When orthorhombic Y<sub>5</sub>SbBi<sub>4</sub> (Immm, #71) is calculated with r²SCAN+SOC, the density of electronic states g(E) within roughly 0.2 eV on either side of the Fermi level is 0.143 states/eV per atom.
When a (010)-oriented monoclinic Ta<sub>2</sub>FeO<sub>6</sub> surface (C2/m, #12) (3.8 Å thick film) is calculated with DFT-HSE06, the surface energy per unit area is 0.77 J/m2.
We ran DFT-HSE06 on the (110) surface of PbBiO2Cl (Cmcm) (15.3 Å film) and found that its mean nearest-neighbor separation is 2.400 Å, its distance between the top and bottom atomic planes of the slab is 13.76 Å and its closest atom–atom distance is 2.156 Å.
We ran r²SCAN+SOC on Ga substituting for Si in Mo4C3Si (Pmm2) (1 in 4) and found that its density of electronic states g(E) within roughly 0.4 eV on either side of the Fermi level is 0.380 states/eV per atom.
When monoclinic Ru<sub>12</sub>Y<sub>8</sub>SiGe<sub>19</sub> (C2, #5) is calculated with MS1, the calculated occupied-unoccupied gap is 0.000 eV.
We ran GW (G0W0 from PBEsol) on a (110)-oriented film of MgF<sub>2</sub> (approx. thickness 10 Å, H instead of the outermost F) (remark: doubtful) and found that its calculated energy band gap is 7.63 eV.
We ran HSEsol on a (100)-oriented tetragonal Ga<sub>3</sub>ZnCa surface (I4mm, #107) (8.3 Å thick film) (remark: doubtful: it includes the strain energy of another functional's geometry) and found that its surface energy per unit area is 0.99 J/m2.
We ran DFT-HSE06 on monoclinic Zn<sub>4</sub>Cd<sub>3</sub>MgO<sub>8</sub> (Pm, #6) and found that its calculated largest eigenvalue gap in the neighborhood of the Fermi level is 1.925 eV and its calculated occupied-unoccupied gap is 1.925 eV.